Calculated properties

crystal & symmetry & system & method & remark & result \\
\hline
tungsten rhenium molybdenum oxide W2ReMoO8 & - & nanosheet, both in-plane lattice constants changed by -0.75% & PBEsol & - & mean nearest-neighbour distance 2.018 Å; vertical height h between the lowest and highest atoms 2.450 Å; shortest O–X distance (X in the first shell) 2.015 Å; distance from O to its farthest first-shell neighbor 2.041 Å \\
HfZr2TiO8 & I-42m & +1.5% uniaxial strain along [110], other dimensions held & r2SCAN & - & mean nearest-neighbour distance 1.988 Å; shortest Ti–X distance (X in the first shell) 1.853 Å; distance from Ti to its farthest first-shell neighbor 1.871 Å \\
tungsten titanium oxide WTiO4 & Cmmm & shear strain of +3.38% between the [100] and [010] directions & PBEsol & - & mean nearest-neighbour distance 1.972 Å; shortest Ti–X distance (X in the first shell) 1.963 Å; distance from Ti to its farthest first-shell neighbor 1.996 Å \\
titanium molybdenum hydride TiMoH & Amm2 & biaxially strained by -2.4% in the (001) plane, cell otherwise fixed & PBEsol & - & mean nearest-neighbour distance 1.882 Å; shortest H–X distance (X in the first shell) 1.767 Å; distance from H to its farthest first-shell neighbor 1.805 Å \\
sodium antimonide NaSb2 & Fd-3m & lattice parameters set to NaBi2 values & r2SCAN & - & mean nearest-neighbour distance 3.500 Å; mean distance between the antimony site and the 6 closest atoms 3.310 Å \\
GaAl4P5 & Cm & +2% biaxial strain in the (001) plane, other dimensions held & PBEsol & - & mean nearest-neighbour distance 2.389 Å; shortest Al–X distance (X in the first shell) 2.389 Å; distance from Al to its farthest first-shell neighbor 2.407 Å \\
CdAl2GeO6 & R3 & on the lattice of CdTi2GeO6 & PBE & - & mean nearest-neighbour distance 1.981 Å; mean distance between the Al site and its first-shell neighbors 1.972 Å \\
zinc tin oxide ZnSn2O3 & - & nanosheet & PBE & - & mean nearest-neighbour distance 2.136 Å; vertical height h between the lowest and highest atoms 2.309 Å; lattice parameter a 5.509 Å; cell parameter along the b axis 16.62 Å; mean distance between the zinc site and the 4 closest atoms 2.014 Å \\
cadmium zinc oxide CdZn2O3 & Cm & shear strain of +2.25% between the [100] and [010] directions & r2SCAN & - & mean nearest-neighbour distance 2.005 Å; shortest Cd–X distance (X in the first shell) 2.169 Å; distance from Cd to its farthest first-shell neighbor 2.208 Å \\
39R-SiC & - & biaxially strained by +3% in the (11-20) plane, cell otherwise fixed & PBEsol & - & mean nearest-neighbour distance 1.912 Å; shortest C–X distance (X in the first shell) 1.911 Å; distance from C to its farthest first-shell neighbor 1.945 Å \\
Hf2NbTa2C5 & Imm2 & +0.75% shear strain between [100] and [001] & PBE & - & mean nearest-neighbour distance 2.245 Å; shortest C–X distance (X in the first shell) 2.226 Å; distance from C to its farthest first-shell neighbor 2.337 Å \\
ordered PbSnTe0.5S0.5Se & P4/mmm & biaxially strained by +1.5% in the (100) plane, cell otherwise fixed & r2SCAN & - & mean nearest-neighbour distance 2.991 Å; shortest Pb–X distance (X in the first shell) 2.858 Å; distance from Pb to its farthest first-shell neighbor 3.363 Å \\
aluminum phosphide AlP & F-43m & lattice parameters set to AlAs values & PBEsol & - & mean nearest-neighbour distance 2.457 Å; mean distance between the phosphorus site and the 4 closest atoms 2.457 Å \\
In4Ga2Se5S & - & nanosheet, both in-plane lattice constants changed by +0.75% & PBEsol & - & mean nearest-neighbour distance 2.515 Å; vertical height h between the lowest and highest atoms 5.312 Å; shortest In–X distance (X in the first shell) 2.539 Å; distance from In to its farthest first-shell neighbor 2.763 Å \\
arsenopyrite (FeAsS) & - & biaxially strained by -4.5% in the (100) plane, cell otherwise fixed & PBE & doubtful & mean nearest-neighbour distance 2.174 Å; shortest S–X distance (X in the first shell) 2.116 Å; distance from S to its farthest first-shell neighbor 2.324 Å \\
Mn3ZnF8 & P-42m & +2.4% uniaxial strain along [001], other dimensions held & PBEsol & - & mean nearest-neighbour distance 2.063 Å; shortest Mn–X distance (X in the first shell) 2.136 Å; distance from Mn to its farthest first-shell neighbor 2.411 Å \\
ordered Cd0.5Zn0.5S & R3m & biaxially strained by -1.5% in the (10-10) plane, cell otherwise fixed & PBEsol & - & mean nearest-neighbour distance 2.347 Å; shortest S–X distance (X in the first shell) 2.288 Å; distance from S to its farthest first-shell neighbor 2.484 Å \\
strontium lead titanium oxide Sr2PbTi3O9 & P4/mmm & biaxially strained by +1% in the (001) plane, cell otherwise fixed & r2SCAN & - & mean nearest-neighbour distance 2.130 Å; shortest Ti–X distance (X in the first shell) 1.953 Å; distance from Ti to its farthest first-shell neighbor 1.980 Å \\
yttrium gallium nitride YGaN2 & P3m1 & lattice parameters set to InGaN2 values & PBE & - & mean nearest-neighbour distance 1.996 Å; mean distance between the yttrium site and the 4 closest atoms 2.167 Å \\
ordered Sn0.375Si0.625 & Pm & lattice parameters set to Ge3Si5 values & r2SCAN & - & mean nearest-neighbour distance 2.304 Å; mean distance between the tin site and the 4 closest atoms 2.477 Å \\
rubidium gold antimonide Rb5AuSb2 & R-3m & lattice parameters set to K5AuSb2 values & PBE & - & mean nearest-neighbour distance 3.253 Å; mean distance between the Rb site and its first-shell neighbors 3.870 Å \\
yttrium rhodium boride YRh3B & Pm-3m & lattice parameters set to LaRh3B values & PBE & - & mean nearest-neighbour distance 2.317 Å; mean distance between the yttrium site and the 12 closest atoms 3.026 Å \\
MnGa2O4 & Fd-3m & +3% uniaxial strain along [110], other dimensions held & PBEsol & - & mean nearest-neighbour distance 2.015 Å; shortest Mn–X distance (X in the first shell) 2.035 Å; distance from Mn to its farthest first-shell neighbor 2.046 Å \\
scandium gallium oxide ScGaO3 & P6_3/mmc & +2% uniaxial deformation along [0001], cell otherwise fixed & PBEsol & - & mean nearest-neighbour distance 1.984 Å; shortest Sc–X distance (X in the first shell) 2.149 Å; distance from Sc to its farthest first-shell neighbor 2.149 Å \\